low quartz (SiO2), As at the O position, spin magnetic moments of 1 and 0 μB in charge states +2 and +1, respectively, metastable in charge state +2 / HISS (remark: the spin is unsure; a lower state was found; such values missed their lab check) / Franck–Condon shift d_FC in charge state +2, from the geometry of charge state +1: 1.60 eV / Franck–Condon shift d_FC in charge state +1, from the geometry of charge state +2: 1.78 eV
monoclinic HfO2, Hf-site vacancy, total spin moment of 1 μB in the -3 charge state and 0 μB in the -4 charge state / HISS (remark: one charge is never the lowest (negative U); such values missed their lab check) / Franck–Condon shift d_FC in charge state -3, from the geometry of charge state -4: 1.58 eV / Huang-Rhys parameter for charge state -3, from the relaxed geometry of charge state -4: 47 / effective phonon energy at charge -3, -3/-4 configuration coordinate: 30 meV / Franck–Condon shift d_FC in charge state -4, from the geometry of charge state -3: 1.75 eV / Huang-Rhys parameter for charge state -4, from the relaxed geometry of charge state -3: 50 / effective phonon energy at charge -4, -3/-4 configuration coordinate: 31 meV
Si, Zn interstitial defect, total spin moment of 1 μB in the +1 charge state and 0 μB in the 0 charge state / DD-r2SCAN (remark: such values missed their lab check) / Franck–Condon shift d_FC in charge state +1, from the geometry of charge state 0: 0.01 eV / Huang-Rhys parameter for charge state +1, from the relaxed geometry of charge state 0: 0.30 / effective phonon energy at charge +1, +1/0 configuration coordinate: 35 meV / Franck–Condon shift d_FC in charge state 0, from the geometry of charge state +1: 0.01 eV / Huang-Rhys parameter for charge state 0, from the relaxed geometry of charge state +1: 0.30 / effective phonon energy at charge 0, +1/0 configuration coordinate: 35 meV
α-Al2O3, Os at the Al position, total spin moment of 2 μB in the +1 charge state and 1 μB in the 0 charge state / HISS (remark: such values missed their lab check) / Franck–Condon shift d_FC in charge state +1, from the geometry of charge state 0: 1.10 eV / Huang-Rhys parameter for charge state +1, from the relaxed geometry of charge state 0: 12 / effective phonon energy at charge +1, +1/0 configuration coordinate: 80 meV / Franck–Condon shift d_FC in charge state 0, from the geometry of charge state +1: 1.12 eV / Huang-Rhys parameter for charge state 0, from the relaxed geometry of charge state +1: 13 / effective phonon energy at charge 0, +1/0 configuration coordinate: 79 meV
HfZrO4 (space group Pc, No. 7), W at the Hf position, total spin moment of 2 μB in the 0 charge state and 3 μB in the -1 charge state / DD-r2SCAN (remark: from an extrapolated curve; such values missed their lab check) / Franck–Condon shift d_FC in charge state -1, from the geometry of charge state 0: 1.35 eV / Huang-Rhys parameter for charge state -1, from the relaxed geometry of charge state 0: 52
beta-Si3N4 (space group P63/m), Ir on Si's site, net spin 1 μB at charge -4 and 0 μB at charge -5 / DD-r2SCAN (remark: an unsure charge correction; such values missed their lab check) / Franck–Condon shift d_FC in charge state -4, from the geometry of charge state -5: 0.80 eV / Huang-Rhys parameter for charge state -4, from the relaxed geometry of charge state -5: 18 / effective phonon energy at charge -4, -4/-5 configuration coordinate: 35 meV / Franck–Condon shift d_FC in charge state -5, from the geometry of charge state -4: 0.84 eV / Huang-Rhys parameter for charge state -5, from the relaxed geometry of charge state -4: 19 / effective phonon energy at charge -5, -4/-5 configuration coordinate: 37 meV
zincblende SiGe, C interstitial defect, atomically ordered alloy, net magnetization 0 μB/cell (q = 0), 1 μB/cell (q = -1) / hybrid DFT (HSE06) (remark: such values missed their lab check) / Franck–Condon shift d_FC in charge state 0, from the geometry of charge state -1: 0.16 eV / Huang-Rhys parameter for charge state 0, from the relaxed geometry of charge state -1: 10 / effective phonon energy at charge 0, 0/-1 configuration coordinate: 15 meV / Franck–Condon shift d_FC in charge state -1, from the geometry of charge state 0: 0.06 eV / Huang-Rhys parameter for charge state -1, from the relaxed geometry of charge state 0: 5.2 / effective phonon energy at charge -1, 0/-1 configuration coordinate: 12 meV
4H-SiC (space group P63mc, No. 186), N interstitial defect, total spin moment of 1 μB in the +2 charge state and 0 μB in the +1 charge state / DFT (r2SCAN) (remark: one charge would lose its carrier to a band; such values missed their lab check) / Franck–Condon shift d_FC in charge state +2, from the geometry of charge state +1: 0.37 eV / Huang-Rhys parameter for charge state +2, from the relaxed geometry of charge state +1: 5.3 / effective phonon energy at charge +2, +2/+1 configuration coordinate: 61 meV / Franck–Condon shift d_FC in charge state +1, from the geometry of charge state +2: 0.46 eV / Huang-Rhys parameter for charge state +1, from the relaxed geometry of charge state +2: 6.2 / effective phonon energy at charge +1, +2/+1 configuration coordinate: 68 meV
InGaZnO4 (space group P2/m, No. 10), Se at the O position, cations ordered, O site, first shell of 2 Ga + 2 Zn with mean distance 2.03 Å, m_tot = 1 μB at q = +3 and 0 μB at q = +2, metastable (not lowest-energy) state at q = +3 / hybrid DFT (HSE06) (remark: one charge is never the lowest (negative U); one charge would lose its carrier to a band; from an extrapolated curve; such values missed their lab check) / Franck–Condon shift d_FC in charge state +3, from the geometry of charge state +2: 0.83 eV / Huang-Rhys parameter for charge state +3, from the relaxed geometry of charge state +2: 37
GaN, Tc at the Ga position, total spin moment of 1 μB in the +1 charge state and 0 μB in the 0 charge state / DFT (r2SCAN) (remark: such values missed their lab check) / Franck–Condon shift d_FC in charge state +1, from the geometry of charge state 0: 0.45 eV / Huang-Rhys parameter for charge state +1, from the relaxed geometry of charge state 0: 7.8 / effective phonon energy at charge +1, +1/0 configuration coordinate: 49 meV / Franck–Condon shift d_FC in charge state 0, from the geometry of charge state +1: 0.43 eV / Huang-Rhys parameter for charge state 0, from the relaxed geometry of charge state +1: 7.6 / effective phonon energy at charge 0, +1/0 configuration coordinate: 48 meV